Computed values

Zr3GeSi [C2/m], Sn-for-Si substitution, 1/6 substitution by HSE → substitution energy E_sub 1.25 eV
Ba5Al5Si [P-6m2], La-for-Ba substitution (5-fold site), 1/15 substitution by HSE (remark: doubtful: it includes the strain energy of another functional's geometry) → substitution energy E_sub -0.65 eV
Ag3In2GaSe6 [C2/m] by PET-OMAD-S (machine-learned potential) → cell volume per atom 21.0 Å³/atom
NbCr2Pd9 [P4/mmm], neutral Pd-on-Nb antisite, 48-atom cell by r2SCAN+rVV10 → density of states within about 0.4 eV of the Fermi energy 0.966 states/eV per atom, DOS spin polarization near EF 37.27 %, total spin magnetic moment of the cell 25.38 Bohr magnetons, largest local spin magnetic moment μ_spin 3.496 Bohr magnetons
BaRhSbO6 [P312], S-for-O substitution, 16.7% S-doped by TPSSh → theoretical max. energy gap near EF 1.438 eV, theoretical energy gap between occupied and unoccupied states 0.502 eV, total spin magnetic moment of the cell 2 Bohr magnetons, largest local spin magnetic moment μ_spin 0.983 Bohr magnetons
MoCo3Al2 (101) surface [P4/mmm], d_slab = 7.9 Å by GGA-PBEsol → surface energy 3.06 J m-2
2H-tungsten(IV) sulfide, neutral Ar interstitial, supercell of 24 atoms, under tungsten-rich conditions by AM05 (remark: doubtful: it includes the strain energy of another functional's geometry) → defect formation enthalpy ΔHf 3.25 eV
Nb2Se (100) surface [C2/m], d_slab = 6.9 Å by vdW-DF-cx (remark: doubtful) → density of states within about 0.2 eV of the Fermi energy 0.641 states/eV per atom
Ga6Al2P5As3 [Pm], neutral native P interstitial, 32-atom cell, μi = μi(pure element) by LDA (remark: doubtful: it includes the strain energy of another functional's geometry) → defect formation enthalpy ΔHf 2.54 eV
Bi2Sb2S3Te3 [P2/m], isolated sheet, number of layers: 1 by vdW-DF-cx → ionization potential (IP) 5.15 eV
YAlSi [I41md], (110) surface, 7.2 Å film by LDA → theoretical E_gap 0.00 eV
Bi2Sb4S3Te6 [Cm], sheet, 2 layers by HISS → theoretical Eg^dir 0.963 eV, hole conductivity effective mass (directional harmonic mean) 0.460 m_0
wolframite indium orthoniobate by HSE → heat of formation -2.39 eV/atom
LiO2Cl, S-for-Cl substitution in a sheet, 1/8 substitution by GGA-PBEsol → total spin magnetic moment of the cell 1 Bohr magnetons
YPt2Al [R-3m], (11-20) surface, 8.7 Å film by HSE (remark: doubtful: it includes the strain energy of another functional's geometry) → surface energy 1.51 J m-2
TiTa2WN4 (11-20) surface [P3m1], d_slab = 5.8 Å by HSE → density of states within about 0.2 eV of the Fermi energy 0.438 states/eV per atom
MgCN2 (magnesium carbodiimide) [I-42d], (110) surface plane, d_slab = 9.5 Å by vdW-DF2 (remark: doubtful: the cells may differ in a second way, such as a distortion that only some of them made, so their differences needn't come from the stated change) → CBM depth below vacuum 2.55 eV
Mg2Sc2MnS6, (110) film, about 10 Å thick (on the ordered crystal's own axes), with Te for the outermost S by mBEEF → CBM depth below vacuum 4.36 eV
Y3CuO [Cmcm] by GGA-PBEsol → density of states within about 0.4 eV of the Fermi energy 0.775 states/eV per atom, G_Hill 42.37 GPa, Young's modulus (Voigt–Reuss–Hill average) 109.0 GPa, ν_VRH 0.287, longitudinal wave velocity of the polycrystalline aggregate 4.918 km/s, transverse acoustic velocity vT in polycrystalline form 2.689 km/s
TaNbO5 [C2], N-for-O substitution (site 2 of 6), 10% N-doped by GGA-PBEsol → theoretical max. energy gap near EF 2.013 eV, theoretical energy gap between occupied and unoccupied states 0.000 eV
Ti2Ru [Cmcm], neutral Ru vacancy defect, supercell of 36 atoms, under titanium-rich conditions by r²SCAN → defect formation enthalpy ΔHf 1.61 eV
Ge5SSe3Te [R3m], (11-20) surface, 4.0 Å film by r²SCAN → CBM depth below vacuum 3.92 eV
Y5Te [P4/mmm], Br-for-Te substitution, 1/4 substitution by HSE (remark: doubtful: it includes the strain energy of another functional's geometry) → substitution energy E_sub 1.00 eV
V3N2 [R-3c], neutral N interstitial, 40-atom cell, V-rich by BEEF-vdW (remark: doubtful: it includes the strain energy of another functional's geometry) → defect formation enthalpy ΔHf 2.23 eV